Simulation summary

## Cd5Se4Te (space group I-4m2)
PBE results
mean electron mass: 0.05 m_e

## ordered KIn<sub>1.5</sub>Ga<sub>1.5</sub> (space group #160)
PW91 results
remark: doubtful
density of states within about 0.2 eV of the Fermi level: 0.337 states/eV per atom

## Sn<sub>2</sub>ZrTiO<sub>6</sub> (space group #25)
PBEsol results
volume: 13.5 Å³/atom

## Cd<sub>6</sub>S<sub>3</sub>Se<sub>2</sub>Te (space group #8)
PBE0@PBE results
calculated band gap: 2.00 eV

## tetragonal gadolinium dicarbide
PBEsol results
remark: not the ground state
volume: 14.0 Å³/atom

## YSc2InN4 (space group I4/mmm)
r²SCAN+D3(BJ) results
lowest optical phonon at the zone centre (negative if imaginary): 137.8 cm⁻¹

## Ni5Ge3 (space group C2/c)
optB86b-vdW results
density of states within about 0.4 eV of the Fermi level: 0.525 states/eV per atom

## AlSc2N3 (space group P-3m1)
MACE-MPA-0 (machine-learned potential) results
volume: 10.5 Å³/atom

## Pt<sub>3</sub>PdGe<sub>2</sub>Si<sub>2</sub> (space group #6)
r2SCAN results
volume: 15.7 Å³/atom

## MnBi<sub>2</sub>Se<sub>2</sub>Te<sub>2</sub> (space group #160), +2% (0001) biaxial strain, out-of-plane dimension fixed
PBE+D3(BJ) results
largest spin moment on one atom: 4.241 μB
energy relative to the unstrained cell: 6.948 meV/atom
mean in-plane stress, positive in tension: 1.976 GPa

## MgCdZn<sub>2</sub>O<sub>4</sub> (space group #156)
PBE results
mean electron mass: 0.17 m_e

## rock salt caesium chloride
GW (G₀W₀@PBE) results
calculated band gap: 7.63 eV
lab value: CsCl (Pm-3m): band gap = 8.2 eV